DFT results

Task: estimate the rev-vdW-DF2 result for AlB5P6 in Pm.
Answer: calculated band gap 0.46 eV